Calculations on thallium(I) hexafluoroantimonate (TlSbF₆) (C2/m) with HSE06 hybrid DFT (remark: doubtful) yield a hole mass (harmonic mean over directions) of 2.287 m_e.
Calculations on Ag2Rh2Pt5 (Imm2) with DFT-LDA yield an energy of formation of 0.1 eV/atom.
Calculations on the Sc-Pt-Ni-Au compound Sc₄PtNi₂Au (R-3m) with r2SCAN meta-GGA yield a volume of 17 Å³/atom.
Calculations on BiGaO₃ (bismuth gallium oxide) (R-3) with r2SCAN meta-GGA yield a mean electron mass of 0.93 m_e.
Calculations on the (10-11) facet of Hf₄C₃ (hafnium carbide) (R-3m) (5.6 Å thick film) with r2SCAN meta-GGA yield a theoretical band gap of 0.0 eV.
Calculations on a neutral As-on-Se antisite (next to 3 As and 3 Bi) in a sheet of BiAsSe3 (45-atom cell, from the pure elements) with r2SCAN meta-GGA (remark: doubtful: it includes the strain energy of another functional's geometry) yield a defect formation energy of 1.3 eV.
With PET-OMAD-S (machine-learned potential), we obtain for the (11-20) facet of La₃BiS₂ (lanthanum bismuth sulfide) (P-3m1) (6.4 Å thick film) a surface energy of 0.8 J/m2.
With HISS, we obtain for a (110) film of Sc-Au-Ag compound ScAuAg (slab thickness of about 7 Å) a theoretical band gap of 0.0 eV.
With r2SCAN+SOC, we obtain for the (110) facet of Hf-Rh-Cu compound Hf₄RhCu (P4/mmm) (9.0 Å thick film) (remark: doubtful: it includes the strain energy of another functional's geometry) a surface energy of 2.0 J/m2.
With r2SCAN+SOC, we obtain for a Xeᵢ⁰ center in PtSnS (platinum tin sulfide) (Pca2₁) (24-atom supercell, elemental reference states) (remark: doubtful: it includes the strain energy of another functional's geometry) a defect formation energy of 10.3 eV.
Calculations on Sr₃Al₂As₄ (strontium aluminum arsenide) (C2/m) with DFT-LDA (remark: doubtful: it includes the strain energy of another functional's geometry) yield an energy of formation of -1.0 eV/atom.
Calculations on PbSn₂S₂Se (Cmc2₁) with r2SCAN meta-GGA yield a volume of 28 Å³/atom.
With r2SCAN meta-GGA, we obtain for the V-Co-Pt-Pd compound VCoPtPd (I-4m2) (remark: doubtful) a density of states within about 0.2 eV of the Fermi level of 0.556 states/eV per atom, a mean Fermi velocity of 3.485 10⁵ m/s, a spin polarisation near the Fermi level of -46.99 % and a largest spin moment on one atom of 1.762 μB.
Calculations on the (110) facet of plutonium monoarsenide (PuAs) (Fm-3m) (12.2 Å thick film) with DFT (PBEsol) yield a theoretical band gap of 0.0 eV.
With r2SCAN meta-GGA, we obtain for Hf₄IrAuSi₄ (hafnium iridium gold silicide) (P4/m) a density of states within about 0.4 eV of the Fermi level of 0.375 states/eV per atom and an energy of mixing from Hf2IrSi2 and Hf2AuSi2 in the P4/mbm structure of 15.46 meV/atom.
Calculations on a Rb_Ba center in BaCu₃O₄ (barium copper oxide) (Cmmm) (1/4 substitution) with r2SCAN+D3(BJ)-ATM yield a substitution energy of 3.4 eV.
Calculations on Sb substituting for Mg in Mg2CdHgSe4 (I-42m) (12.5% Sb) with r2SCAN meta-GGA yield a lattice constant a of 6.139 Å, a lattice constant c of 12.07 Å, a mean distance from the doped site to its 4 nearest neighbours of 2.812 Å and a change in volume per atom of 2.692 %.
With GAM, we obtain for ordered Nb₂Co₂GaSb₀.₅As₀.₅ (I-4) (remark: doubtful: it includes the strain energy of another functional's geometry) an energy of mixing from Nb2Co2GaSb and Nb2Co2GaAs in the I-42d structure of 7.849 meV/atom.
Calculations on GaAl₄B₃P₈ (Cm) with DFT (PBEsol) yield an energy of formation of -0.3 eV/atom.
With WC, we obtain for the (110) surface of Y5CuIn4 (P4/mmm) (4.9 Å film) (remark: doubtful: it includes the strain energy of another functional's geometry) a surface energy of 1.1 J/m2.
With r2SCAN meta-GGA, we obtain for the (100) surface of BaZnBiSb (I4/mmm) (6.8 Å film) a density of states within about 0.2 eV of the Fermi level of 0.414 states/eV per atom.
With DFT (PBEsol), we obtain for a Cd_Au center in Ca-Au-Zn compound CaAuZn₃ (C2/c) (1/6 substitution) a substitution energy of 1.0 eV.
With HSE06 hybrid DFT, we obtain for the (110) facet of Ti-Ru-Pt-Al compound TiRu₂Pt₂Al₃ (P4mm) (6.5 Å thick film) a density of states within about 0.2 eV of the Fermi level of 0.280 states/eV per atom.
With DFT (PBEsol), we obtain for Cu₆TaVTe₈ (copper tantalum vanadium telluride) (P-4m2) an elastic constant C13 of 20.84 GPa, an elastic constant C33 of 65.99 GPa, an elastic constant C44 of 22.21 GPa and a Poisson's ratio (Hill average) of 0.242.
Calculations on a Hᵢ⁰ center in Ba-Au-Ga compound BaAu₃Ga₂ (P6/mmm) (36-atom supercell, elemental reference states) with r2SCAN+SOC (remark: doubtful: it includes the strain energy of another functional's geometry) yield a defect formation energy of 0.3 eV.
With r2SCAN meta-GGA, we obtain for Pd substituting for Ag (13-fold site) in Ag2Cu (P4/nmm) (1 in 16) a substitution energy of -0.5 eV.
Calculations on the (101) facet of Sr-Cu-Sn compound SrCu₄Sn₂ (I4/mcm) (14.0 Å thick film) with DFT (PBEsol) yield a surface energy of 1.0 J/m2.
With HSE06 hybrid DFT, we obtain for a Cl_F center in silver(III) fluoride (AgF₃) (Im-3) (1/24 substitution) a density of states within about 0.4 eV of the Fermi level of 0.198 states/eV per atom.
With WC, we obtain for CuTaNbSb₃ (copper tantalum niobium antimonide) (I2₁2₁2₁) (remark: doubtful: it includes the strain energy of another functional's geometry) an energy of mixing from CuNb2Sb3 and CuTa2Sb3 in the P-4m2 structure of -1.136 meV/atom.
Calculations on a Ta_Sn center (site 1 of 2) in TiSn₂PtSe₈ (titanium tin platinum selenide) (P3m1) (1/6 substitution) with DFT (PBEsol) (remark: doubtful: it includes the strain energy of another functional's geometry) yield a substitution energy of -1.4 eV.
With r2SCAN meta-GGA, we obtain for platinum dinitride (PtN₂) (Pa-3) a theoretical widest gap near the Fermi level of 1.593 eV and a theoretical gap between filled and empty levels of 1.593 eV.
With HISS, we obtain for a (001) film of Au-Cu-Zn compound Au₄Cu₂Zn₃ (thickness: approx. 12 Å, indexing: ordered cell, substitution: Ag for outermost Au) a theoretical band gap of 0.0 eV.